perovskite polymorph of CaTiO3, (001) film at +3% biaxial strain, space group Pmn21, pseudocubic axes a ≤ b by PBEsol on r²SCAN+rVV10 geometries (remark: this method missed its lab check) => optical dielectric constant ε_opt (E ∥ a) 5.55, relative permittivity at optical frequencies for E ∥ b 5.55, high-frequency relative permittivity parallel to the c axis 5.97
NaCl-type MgO, (111) film clamped to the lattice of TiN, space group Fm-3m, pseudocubic axes a ≤ b ≤ c by DFT-PBEsol (remark: the same calculation in PBEsol on the r2SCAN+rVV10 structure missed its lab check; functionals give different space groups) => optical dielectric constant ε_opt (E ∥ a) 3.17, relative permittivity at optical frequencies for E ∥ b 3.17, high-frequency relative permittivity parallel to the c axis 3.17
8-formula-unit perovskite SrTiO3 cell containing 1 Al in place of Ti and 1 H on interstitial sites, most stable configuration found, fully relaxed, P1 symmetry, pseudocubic a ≤ b ≤ c by PBEsol on r²SCAN+rVV10 geometries (remark: this method missed its lab check) => optical dielectric constant ε_opt (E ∥ a) 5.80, relative permittivity at optical frequencies for E ∥ b 5.67, high-frequency relative permittivity parallel to the c axis 5.88
rutile TiO2/SiO2 (110) superlattice, 1 and 1 cation planes in turn, stress-free, space group Pmm2, the ideal rutile cell's axes a ≤ b by PBEsol on r²SCAN+rVV10 geometries (remark: this method missed its lab check) => optical dielectric constant ε_opt (E ∥ a) 5.39, relative permittivity at optical frequencies for E ∥ b 5.39, high-frequency relative permittivity parallel to the c axis 6.28
perovskite polymorph of SrTiO3, (001) epilayer with -0.5% biaxial strain, sp. gr. I4/mcm, pseudocubic a ≤ b by DFT (LDA) (remark: the same calculation in PBEsol on the r2SCAN+rVV10 structure missed its lab check) => optical dielectric constant ε_opt (E ∥ a) 6.33, relative permittivity at optical frequencies for E ∥ b 6.33, high-frequency relative permittivity parallel to the c axis 6.36
rutile TiO2 with 1 Ge for Ti in 8 formula units, (110) film clamped to the lattice of IrO2, space group Cm, the ideal rutile cell's axes a ≤ b by DFT (LDA) (remark: the same calculation in PBEsol on the r2SCAN+rVV10 structure missed its lab check; for one orientation of the dopants) => optical dielectric constant ε_opt (E ∥ a) 7.18, relative permittivity at optical frequencies for E ∥ b 7.18, high-frequency relative permittivity parallel to the c axis 7.58
(Ga + Ta)-doped rutile TiO2 (16-f.u. cell, Ti sites substituted with 1 Ga and 1 Ta), lowest arrangement found, stress-free, space group Fmmm, the ideal rutile cell's axes a ≤ b by PBEsol on r²SCAN+rVV10 geometries (remark: this method missed its lab check) => optical dielectric constant ε_opt (E ∥ a) 7.03, relative permittivity at optical frequencies for E ∥ b 7.03, high-frequency relative permittivity parallel to the c axis 8.32
anatase TiO2 with 1 Y for Ti and 1 interstitial H in 16 formula units, lowest arrangement found, stress-free, space group Pm, the ideal anatase cell's axes a ≤ b by DFT-PBEsol (remark: the same calculation in PBEsol on the r2SCAN+rVV10 structure missed its lab check) => optical dielectric constant ε_opt (E ∥ a) 6.37, relative permittivity at optical frequencies for E ∥ b 6.48, high-frequency relative permittivity parallel to the c axis 5.95
rutile TiO2, (110) film at +1% biaxial strain, space group Imma, the ideal rutile cell's axes a ≤ b by DFT (LDA) (remark: the same calculation in PBEsol on the r2SCAN+rVV10 structure missed its lab check) => optical dielectric constant ε_opt (E ∥ a) 7.33, relative permittivity at optical frequencies for E ∥ b 7.33, high-frequency relative permittivity parallel to the c axis 8.81
perovskite polymorph of SrTiO3, commensurate (001) film on LaNiO3, space group I4cm, indexed on the pseudocubic cell with a ≤ b by DFT-PBEsol (remark: the same calculation in PBEsol on the r2SCAN+rVV10 structure missed its lab check) => optical dielectric constant ε_opt (E ∥ a) 6.20, relative permittivity at optical frequencies for E ∥ b 6.20, high-frequency relative permittivity parallel to the c axis 5.63
Hf-substituted anatase TiO2 (1 Hf on Ti sites per 8 formula units), (001) film at +2% biaxial strain, space group P2, the ideal anatase cell's axes a ≤ b by DFT-PBEsol (remark: the same calculation in PBEsol on the r2SCAN+rVV10 structure missed its lab check) => optical dielectric constant ε_opt (E ∥ a) 6.35, relative permittivity at optical frequencies for E ∥ b 6.35, high-frequency relative permittivity parallel to the c axis 5.97
perovskite BaTiO3 with 2 Zr for Ti in 8 formula units, one quasi-random cell, stress-free, space group Cm, pseudocubic axes a ≤ b ≤ c by DFT (LDA) (remark: the same calculation in PBEsol on the r2SCAN+rVV10 structure missed its lab check) => optical dielectric constant ε_opt (E ∥ a) 5.74, relative permittivity at optical frequencies for E ∥ b 5.74, high-frequency relative permittivity parallel to the c axis 5.43
perovskite polymorph of CdHfO3, space group R3c, zero stress, pseudocubic axes with a ≤ b ≤ c by DFT-PBEsol (remark: the same calculation in PBEsol on the r2SCAN+rVV10 structure missed its lab check) => optical dielectric constant ε_opt (E ∥ a) 5.02, relative permittivity at optical frequencies for E ∥ b 5.02, high-frequency relative permittivity parallel to the c axis 5.02
perovskite (BaTiO3)_8 containing 1 Ti-site Y and 1 O-site F, most stable configuration found, fully relaxed, P1 symmetry, pseudocubic a ≤ b ≤ c by DFT (LDA) (remark: the same calculation in PBEsol on the r2SCAN+rVV10 structure missed its lab check) => optical dielectric constant ε_opt (E ∥ a) 5.60, relative permittivity at optical frequencies for E ∥ b 5.54, high-frequency relative permittivity parallel to the c axis 5.35
perovskite SrHfO3 with 2 Ta for Hf and 1 Sr vacancy in 8 formula units, lowest arrangement found, stress-free, space group P1, pseudocubic axes a ≤ b ≤ c by DFT-PBEsol (remark: the same calculation in PBEsol on the r2SCAN+rVV10 structure missed its lab check) => optical dielectric constant ε_opt (E ∥ a) 4.54, relative permittivity at optical frequencies for E ∥ b 4.53, high-frequency relative permittivity parallel to the c axis 4.59
Sr4Ti3O10 in the Ruddlesden-Popper structure with 1 substitutional Zr on the Ti sublattice per 2-formula-unit cell, sp. gr. C2/m, zero external stress, indexed on the ideal Ruddlesden-Popper cell, b ≥ a by DFT (LDA) (remark: the same calculation in PBEsol on the r2SCAN+rVV10 structure missed its lab check) => optical dielectric constant ε_opt (E ∥ a) 5.49, relative permittivity at optical frequencies for E ∥ b 5.49, high-frequency relative permittivity parallel to the c axis 5.34